Computed values

optB88-vdW//rev-vdW-DF2 run on MoO2Cl2* + Si* → MoO2Cl* + SiCl* on Mo(110) (16.9 Si/nm² precoverage), in-plane cell area 1.12 nm² (remark: this method puts whole depositions too far uphill; the surface itself rearranges; the layer rearranges into a higher form than its reference, and a lower one may exist; a ligand has nearly left the adsorbed molecule) finished: ΔE_rxn (species adsorbed separately) = -0.86 eV
HSE06 run on zinc-blende gallium antimonide, As interstitial defect (remark: an unsure finite-size correction; a lower state may be missing; spin-orbit coupling matters here, and is left out; a charge may not be stable; this method missed its lab check) finished: (+1/0) level relative to the valence band maximum = 0.51 eV, donor ionization energy (+1/0) = 0.36 eV, acceptor ionization energy (0/−1) = 0.55 eV, (0/−1) level's depth below the conduction band minimum = 0.33 eV
RPBE//rev-vdW-DF2 run on CH* ⟶ C* + H* on RuAl(100) with Al termination (remark: the barrier may be too low, as DFT didn't follow the whole path) finished: activation energy from the adsorbed reactant = 1.62 eV
r²SCAN+rVV10 run on freestanding (100)-oriented film of rocksalt MgO (Fm-3m, 8 cation layers thick), relaxed in-plane lattice parameters, as-cut surface areas, clean surfaces (remark: not checked against measurements) finished: lower principal in-plane strain from the bulk's lattice (positive if tensile) = -1.04 %, higher principal in-plane strain from the bulk's lattice (positive if tensile) = -1.03 %, energy gained by relaxing the in-plane lattice = 5.1 meV per cation
PBE0-D3(BJ) run on gas-phase reaction Te(hmds)2 → Te(hmds) + hmds, hmds: bis(trimethylsilyl)amido finished: Te-L bond length in the reactant (L = leaving ligand, bound through N) = 2.032 Å, total Wiberg-Mayer bond index to the leaving ligand = 0.87, relaxed stretching force constant of the bond being broken = 259 N/m, atoms-in-molecules (AIM) charge on the leaving ligand in the reactant = -0.46 e, bond snapping energy (electronic, unrelaxed fragments) = 269 kJ mol⁻¹
r²SCAN with HSE06 band edges run on zinc-blende gallium phosphide (F-43m, cubic), Cu interstitial defect, atoms exchanged with reservoirs of the pure elements (remark: a lower state may be missing; not checked against measurements) finished: midgap formation energy = 1.79 eV, preferred defect charge q with the electron chemical potential at mid-gap = 1 e
ωB97M-V//r²SCAN+rVV10 run on SiMeCl3 adsorbed on fluorinated monoclinic HfO2(-111), with 18.3 F per nm², molecular adsorption, coverage 0.76 nm⁻² (remark: not checked against measurements; the surface is metastable, as it has a lower form) finished: adsorption energy, defined as E(adsorbate/surface) − E(surface) − E(free adsorbate) = -0.57 eV
rev-vdW-DF2//r²SCAN+rVV10 run on fluorinated anatase TiO2(101), with 10.3 F per nm², reaction Ti(acac)* + F* + Sn(acac)2(g) → Ti(acac)2* + SnF(acac)(g) at a top Ti atom (originally bonded to 4 O and 2 F), 1.16 nm² cell (remark: not checked against measurements; crowded by its periodic images) finished: energy of reaction for ligand uptake = 0.07 eV
r²SCAN on HSE06 geometries run on alpha-quartz silica, complex of a N-for-O substitution and an Al-for-Si substitution, charge +1, spin 1/2, about C1 symmetry, nucleus: Al with 3 O at 1.66 to 1.95 Å and 1 N at 1.92 Å, part of the defect, 1.92 Å from the atom with the most spin (remark: the isotropic part lacks core polarization) finished: a_iso(²⁷Al) = -28.9 MHz, ²⁷Al anisotropic hyperfine constant b (A∥ = a + 2b) = 1.32 MHz
r²SCAN+rVV10//rev-vdW-DF2 run on SiHOC(CH3)(CHC(CH3)(O)) adsorbed on Sc/Si-terminated ScSi(010) (axes c < a < b) (remark: the same calculation in rev-vdW-DF2 missed its lab check; the program warned about an electronic state) finished: formation energy relative to CH4(g), H2O(g), SiH4(g) and H2(g) = 2.62 eV
LC-ωPBE-D3(BJ)/SMD//B3LYP-D4 run on aqueous cleavage of the Si-N bond of Si(NH2)2F-NHSiH3 (a cluster model of silicon nitride) by water (helped by acetic acid), 3 additional explicit water molecules, 1 M etchant, associative mechanism (remark: this method missed its lab check) finished: Gibbs free energy of the reactant complex relative to the separated reactants at 25 °C = 11.2 kJ mol⁻¹, free energy of the Si–O bond-forming transition state TS1 relative to the isolated reactants at 25 °C = 26.8 kJ mol⁻¹, ΔG(INT1, adduct) at 25 °C relative to separated reactants = -6.1 kJ mol⁻¹, ΔG(separated reactants → adduct Int2) at 25 °C = -27.9 kJ mol⁻¹, Gibbs free energy of TS3 (H transfer) relative to the separated reactants at 25 °C = -15.1 kJ mol⁻¹, ΔG(INT3, adduct) vs. separated reactants at 25 °C = -28.1 kJ mol⁻¹
rev-vdW-DF2 with HSE06 band edges run on cubic strontium titanate, C-for-Sr substitution, atoms exchanged with reservoirs of the pure elements (remark: not checked against measurements) finished: midgap formation energy = 5.59 eV, preferred defect charge q with the electron chemical potential at mid-gap = 2 e
r²SCAN-D4//PBE0-D3(BJ) run on the gas-phase reaction Ag(hfac)(SMe2) → Ag(hfac) + Me2S, hfac: hexafluoroacetylacetonato (remark: not checked against measurements) finished: bond dissociation enthalpy at 298 K = 133.8 kJ mol⁻¹
LAK on r²SCAN geometries run on amorphous InGaO_x (In/Ga = 1/1), O atom (bonded to 3 Ga; 3.85 Å from the defect) at interstitial H (charge -1; as H on metal; nearest metals Ga at 1.7 Å, Ga at 2.2 Å, In at 2.3 Å, In at 2.9 Å and Ga at 3.1 Å) (remark: such values missed their lab check; a learned potential made the glass; usually not the lowest form at this charge; includes a lasting rearrangement of the glass) finished: ¹⁷O C_Q = 4.69 MHz
r²SCAN-D4/SMD//B3LYP-D4 run on hydrolytic scission of the Si–C bond of SiF3–CH3, a molecular model of low-k organosilicate glass, promoted by ethylenediamine (EDA) in water, 3 additional explicit water molecules, 1 M etchant, associative mechanism (remark: this method missed its lab check) finished: Δ‡G at 25 °C (greatest increase from the reactants or any preceding local minimum) = 124.7 kJ mol⁻¹, log10 of the pseudo-first-order Eyring rate constant per bond in s⁻¹ at 25 °C and 1 mol/L etchant = -9.1
r²SCAN+rVV10 run on hydrogenated amorphous silicon nitride (SiN:H) with 20% H (modelled as Si44N62H26), reaction Si-N + CH3OH → Si-OCH3 + H-N of one molecule with one Si-N bond, at one 1.79 Å bond picked for a low transition state, with the attacked Si bonded to 1 H and 3 N, and the leaving N to 1 H and 2 Si at angles of 119° and 126° to the bond (remark: barely checked against measurements; the glass is a bond-switching model; probably about 0.2 eV too low, to judge by coupled cluster on molecules) finished: transition-state energy above the molecule's lowest state beside the bond = 0.37 eV